Calculated properties

- InTaS2 (P63/mmc): r2SCAN+rVV10 volumetric mass density 7.44 g cm⁻³
- MgCoIrAl (No. 216): DFT (r2SCAN) average on-site plus induced spin moment μs per Co 0.91 Bohr magnetons
- YScAgAu (No. 99): DFT (r2SCAN) density of states at the Fermi level with spin-orbit coupling 0.60 per eV per atom
- CoFe3(PO4)4 (No. 6): r2SCAN+U B/G 1.14, longitudinal sound velocity 5.99 km/s, shear sound velocity 3.81 km/s, mean sound velocity vm 4.19 km/s, Debye temp. 554 K, minimum lattice thermal conductivity 1.5 W/m·K